First-principles data

Formula & Space group & Functional & Remark & Enthalpy of mixing ΔH_mix from the Cmmm end members V5Ni and Ta5Ni [meV atom⁻¹] \\
\hline
orthorhombic NiV4Ta & Cmmm & DFT (LDA) & doubtful: it includes the strain energy of another functional's geometry & 18.28 \\